DFT results

formula	symmetry	case	method	remark	result	observed
WMo3Se4Te4	Pmm2	neutral W-on-Se antisite (next to 2 Mo and 1 W), 24-atom cell, from the pure elements	MS2	doubtful: it includes the strain energy of another functional's geometry	E_f 5.7 eV	-
tetragonal NiCrSrP2(100)	I-4m2, No. 119	11.4 Å film	r2SCAN	-	D(E) averaged from about 0.2 eV below to about 0.2 eV above E_F 0.344 states/eV per atom; electron spin polarization in an energy window around E_F 39.25 %; maximum spin magnetic moment on a single atom 2.994 μB	-
OsHBr6	C2/m	-	rev-vdW-DF2	-	V/N 26 Å3/atom	-
monoclinic Y5TeSe5	C2/m, No. 12	-	LDA	doubtful: it includes the strain energy of another functional's geometry	ΔH_f -1.8 eV/atom	-
tetragonal AlGa2Ag3S6	I-4, No. 82	-	PBEsol	-	directionally averaged hole effective mass (harmonic mean) 0.468 m₀	-
orthorhombic ordered MgS0.5Se0.5	Pmmn, No. 59	-	optB86b-vdW	-	computed lowest direct bandgap 2.068 eV	-
monoclinic Al5N4As	Cm, No. 8	carbon dopant on a nitrogen site (site 1 of 2), 1 in 12	optB86b-vdW	-	D(E) averaged from about 0.4 eV below to about 0.4 eV above E_F 0.047 states/eV per atom	-
orthorhombic ordered Pb2SnS1.5Se1.5	Pmm2, No. 25	-	r2SCAN	-	length of lattice vector a 4.246 angstrom; b 6.042 angstrom; cell length c 12.88 angstrom	-
CaRh2GeP	I4mm	-	rev-vdW-DF2	-	computed VBM–CBM gap 0.0 eV	-
antiperovskite Co3MgC	Pm-3m, No. 221	-	HSE06	-	D(E) averaged from about 0.4 eV below to about 0.4 eV above E_F 0.495 states/eV per atom; electron spin polarization in an energy window around E_F -74.65 %; maximum spin magnetic moment on a single atom 1.886 μB	-
rhombohedral NbZr3C2N2(11-20)	R-3m, No. 166	8.1 Å film	HSE12	doubtful: it includes the strain energy of another functional's geometry	surface energy σ 3.2 J/m²	-
orthorhombic NbTiO4	Pmma, No. 51	neutral niobium vacancy, 24-atom cell	HSEsol	-	total spin moment per cell 1 μB; maximum spin magnetic moment on a single atom 0.422 μB	-
LaZrTe3	C2/m	Ti substituting for Zr, 1 in 6	HSEsol	-	total spin moment per cell 1.015 μB; maximum spin magnetic moment on a single atom 1.383 μB	-
Zr3Zn4In2	C2/m	(110) surface, 7.9 Å film	r2SCAN	-	average nearest-neighbour interatomic distance 2.678 angstrom; film thickness t from the outermost nuclear positions 6.869 angstrom; minimum interatomic distance 2.472 angstrom	-
orthorhombic AlPd2Sr(010)	Pmmn, No. 59	10.3 Å film	PET-MAD-S 1.6 (machine-learned potential)	-	surface energy σ 1.2 J/m²	-
monoclinic Nb6Ta2Ti(001)	C2/m, No. 12	5.0 Å film	HSE06	doubtful: it includes the strain energy of another functional's geometry	surface energy σ 2.7 J/m²	-
tetragonal ZnBeTe2	I-42d, No. 122	gallium dopant on a zinc site, 1 in 8	HSE06	-	computed width of the largest electronic gap close to E_F 1.235 eV; computed occupied-unoccupied gap 0.000 eV	-
monoclinic Zr6C5O	C2/m, No. 12	neutral carbon vacancy (site 2 of 3), 36-atom cell, from the pure elements	LDA	doubtful: it includes the strain energy of another functional's geometry	E_f 1.5 eV	-
monoclinic Zn8PdCa3	C2/m, No. 12	cadmium dopant on a calcium site (16-fold site), 1 in 9	r²SCAN+SOC	-	D(E) averaged from about 0.4 eV below to about 0.4 eV above E_F 0.365 states/eV per atom	-
cubic NiCdRb2F6	Fm-3m, No. 225	neutral antisite cadmium on the nickel sublattice, 40-atom cell	HSE06	not the ground state	computed width of the largest electronic gap close to E_F 5.214 eV; computed occupied-unoccupied gap 5.214 eV; total spin moment per cell 6 μB; maximum spin magnetic moment on a single atom 1.794 μB	-
monoclinic Co4Hf3Ge2Si2	C2/m, No. 12	scandium dopant on a hafnium site (6-fold site), 1 in 9	HSE06	-	substitution energy -0.1 eV	-
hexagonal NbW2TiSe8	P-6m2, No. 187	neutral antisite niobium on the tungsten sublattice, 36-atom cell	MS-B86bl	-	D(E) averaged from about 0.4 eV below to about 0.4 eV above E_F 0.420 states/eV per atom	-
orthorhombic AuPd4Sc(100)	Cmmm, No. 65	8.0 Å film	PBEsol	-	D(E) averaged from about 0.2 eV below to about 0.2 eV above E_F 0.519 states/eV per atom	-
tetragonal ordered TlBr0.8I0.2(110)	I4/mmm, No. 139	13.3 Å film	PBEsol	-	ionization energy 5.1 eV	-
cubic Cu3ZnS4	P-43m, No. 215	-	PET-OMAD-S (machine-learned potential)	-	ΔH_f -0.3 eV/atom	-
Sc2Pt3Sn	P-3m1	(10-10) surface, 4.0 Å film	r2SCAN	-	workfunction 3.8 eV	-
monoclinic ordered Mg0.2Zn0.8Se0.8Te0.2(010)	Cm, No. 8	4.1 Å film	HSE06	-	average nearest-neighbour interatomic distance 2.417 angstrom; film thickness t from the outermost nuclear positions 2.808 angstrom; minimum interatomic distance 2.375 angstrom	-
rhombohedral CrTi3CN3	R3m, No. 160	-	PBEsol	-	C13 166.1 GPa; C33 490.9 GPa; C44 215.4 GPa; maximum spin magnetic moment on a single atom 1.984 μB; Voigt-Reuss-Hill Poisson ratio ν_VRH 0.219	-
monoclinic ThSe2Cl2	C2/m, No. 12	-	HISS	-	computed width of the largest electronic gap close to E_F 2.355 eV; computed occupied-unoccupied gap 2.355 eV	-
monoclinic In5Se	Cm, No. 8	-	SOGGA	doubtful: it includes the strain energy of another functional's geometry	ΔH_f -0.1 eV/atom	-
orthorhombic ZrSrN2	Imma, No. 74	-	optB86b-vdW	doubtful: it includes the strain energy of another functional's geometry	ΔH_f -1.3 eV/atom	-
pyrochlore Ca2Sb2O7	-	-	r²SCAN0	-	computed width of the largest electronic gap close to E_F 2.584 eV; computed occupied-unoccupied gap 2.584 eV	Ca2Sb2O7 (weberite, Imma): band gap = 3.9 eV